First-principles data

1. K2HgSiTe4 [I-42m], +1.5% uniaxial strain along [001]: DFT (r2SCAN) CBM effective mass 0.36 m_0
2. TiNi3SiGe [P-6m2]: DFT-LDA N(E) within ~0.2 eV of EF 0.690 states/eV per atom
3. MnPt2PdCo2 [P4mm]: HSEsol calculated VBM–CBM gap 0.00 eV
4. β-oxygen [R-3m], -2% biaxial strain in the (0001) plane: DFT-LDA cell volume per atom 13.9 Å^3/atom
5. Y3ZnGa2 [I4/mmm], +3% biaxial strain in the (001) plane: DFT-LDA N(E) within ~0.4 eV of EF 0.665 states/eV per atom
6. Nb2Au4Cd3 [P-3m1]: HSEsol calculated VBM–CBM gap 0.00 eV
7. beta-Cr2N [P-31m], -2.4% uniaxial strain along [0001], other dimensions held: DFT (r2SCAN) calculated VBM–CBM gap 0.00 eV; vs measured: unstrained Cr2N (P-31m): band gap 0 eV (metallic, no gap)
8. Cs3NbO8 [I-42m]: MACE-MPA-0 (machine-learned potential) elastic stiffness constant C44 11.39 GPa, ν (Hill average) 0.326, longitudinal wave speed cL in a polycrystal 3.340 km s⁻¹, aggregate shear-wave velocity VS 1.699 km s⁻¹, Debye temperature (elastic) 208.8 K
9. Pt5CuP [P4/mmm]: DFT (r2SCAN) elastic stiffness constant C33 321.3 GPa, elastic stiffness constant C44 66.64 GPa, ν (Hill average) 0.362, longitudinal wave speed cL in a polycrystal 4.408 km s⁻¹, aggregate shear-wave velocity VS 2.049 km s⁻¹, Debye temperature (elastic) 279.3 K
10. InGaAsSb [Pmmm]: hybrid DFT (HSE06) N(E) within ~0.2 eV of EF 0.410 states/eV per atom, mean magnitude of the group velocity on the Fermi surface 8.762 10⁵ m/s
11. TiNb3Co8Al4 [Pm-3m]: MACE-MPA-0 (machine-learned potential) cell volume per atom 12.8 Å^3/atom
12. Mg3Zn2S2Te3 [Imm2]: DFT (PBEsol) Debye temperature (elastic) 224.1 K
13. CoZn2Ge [P6_3/mmc]: rMS-RPBEl N(E) within ~0.2 eV of EF 0.264 states/eV per atom
14. BaPt3Cu2 [P6/mmm], +1.2% uniaxial strain along [0001]: DFT (r2SCAN) lattice parameter a 5.498 Å, c-axis length 4.154 Å, theoretical density 12.98 g/cc, ⟨dNN⟩ 2.707 Å, minimum first-shell distance around Ba 3.174 Å, longest Ba–X distance (X = first-shell neighbor) 3.445 Å
15. Ca2PdAu3In2 [P3m1], +1% biaxial strain in the (0001) plane: MACE-MPA-0 (machine-learned potential) ΔE vs. the undeformed cell 1.685 meV/atom, ⟨σ∥⟩ (tension positive) 1.181 GPa
16. Ca2MoSeO8 [I-4], +1.8% shear strain between [110] and [001]: DD-RSH-CAM calculated minimum direct band gap 7.270 eV